First-principles data

With GGA-PBEsol, we obtain for Mn diffusion along the Σ7 (111) twist grain boundary in fcc Cu (remark: the same calculation in r2SCAN missed its lab check) an Em(Mn_Cu–V_Cu) along [3-2-1] of 1.17 eV and an Em(Mn_Cu–V_Cu) along [14-5] of 1.17 eV.